Task: estimate the DFT (PBE) result for FeNiO2 (C2/m) (+1% biaxial strain in the (100) plane) (remark: doubtful).
Answer: DOS within ~0.4 eV of EF 0.725 states/eV per atom

Task: estimate the revPBE result for TaFe2 (P6_3/mmc).
Answer: DOS within ~0.4 eV of EF 1.222 states/eV per atom, spin polarization around the Fermi energy -9.78 % and maximum spin magnetic moment on a single atom 1.559 μB

Task: estimate the DFT (PBE) result for TaC (P63mc).
Answer: DOS within ~0.4 eV of EF 0.368 states/eV per atom

Task: estimate the DFT (PBEsol) result for CdMnTe2 (R-3m).
Answer: DOS within ~0.4 eV of EF 0.397 states/eV per atom and maximum spin magnetic moment on a single atom 4.145 μB

Task: estimate the DFT (PBE) result for Co4Al3Fe (P4/mmm) (P4/mmm-ordered, unlike-pair fraction 50%).
Answer: DOS within ~0.4 eV of EF 0.450 states/eV per atom, spin polarization around the Fermi energy 23.36 %, maximum spin magnetic moment on a single atom 2.737 μB and energy per atom referenced to the Im-3m atomic arrangement -1.130 meV atom⁻¹

Task: estimate the DFT (LDA) result for CoNiSi4 (C2/m) (+6.75% shear strain between [010] and [001]).
Answer: DOS within ~0.4 eV of EF 0.192 states/eV per atom

Task: estimate the PBE+SOC result for ordered TaWSe2.5Te1.5 (P3m1) (remark: doubtful: the average over energy may be far from the value at the Fermi level itself, and can even change the other way).
Answer: DOS within ~0.4 eV of EF 0.416 states/eV per atom

Task: estimate the DFT (LDA) result for HfWO4 (Pc) (ε_biax = +0.5% in the (001) plane).
Answer: DOS within ~0.4 eV of EF 0.324 states/eV per atom, strain energy 0.551 meV atom⁻¹ and mean in-plane normal stress in the tension-positive convention 1.696 GPa

Task: estimate the DFT (PBEsol) result for Ti2HfO5 (Cm) (ε_biax = +1.2% in the (001) plane).
Answer: DOS within ~0.4 eV of EF 0.376 states/eV per atom, strain energy 3.720 meV atom⁻¹ and mean in-plane normal stress in the tension-positive convention 4.171 GPa

Task: estimate the MS2 result for Nb3ZrO8 (Cmmm) (remark: doubtful).
Answer: DOS within ~0.4 eV of EF 0.841 states/eV per atom

Q: What does DFT (PBE) give for MnFe2Pd4Pt5 (Pmm2) (+2% uniaxial strain along [010])?
A: The DOS within ~0.4 eV of EF is 0.886 states/eV per atom, the spin polarization around the Fermi energy is -21.32 % and the maximum spin magnetic moment on a single atom is 3.802 μB.

Q: What does DFT (PBE) give for HfNb3O8 (Pmmm) (ε_biax = -0.8% in the (001) plane)?
A: The DOS within ~0.4 eV of EF is 0.453 states/eV per atom, the strain energy is 2.194 meV atom⁻¹ and the mean in-plane normal stress in the tension-positive convention is -4.384 GPa.

Task: estimate the rSCAN result for Zr5TiN6 (Pmmm).
Answer: DOS within ~0.4 eV of EF 0.349 states/eV per atom

Task: estimate the DFT (r2SCAN) result for ordered SnMoS1.5Te2.5 (Pm) (remark: doubtful).
Answer: DOS within ~0.4 eV of EF 0.317 states/eV per atom

Q: What does PBE+D3(BJ) give for ordered Hf0.75Zr0.25Se0.75S0.25Te (Cm)?
A: The DOS within ~0.4 eV of EF is 0.223 states/eV per atom.

Q: What does PBE+D3(BJ) give for Bi5SbS6 (P3m1)?
A: The DOS within ~0.4 eV of EF is 0.149 states/eV per atom.